{"formula": "amorphous SiO2 with 4.1 OH per nm²", "case": "band of the rock of CH3 bonded to O (mixed with the O-C stretch of CH3 bonded to O; 5 modes per cell) at the reacting site after the step O-H* + O-Hf(OMe)3* → (O)2Hf(OMe)2* + MeOH (earlier: Hf(OMe)4 monomer binds at O-H and loses OMe as MeOH), 1.5 nm² cell", "xc": "r²SCAN+rVV10", "remark": "such values missed their lab check in r2SCAN+rVV10; one small patch, and a learned potential made the glass; the product may have lower forms", "harmonic vibrational frequency (intensity-weighted average) [1/cm]": 1183, "harmonic wavenumber ν̃ of the deuterated analogue (D instead of H) [1/cm]": 995}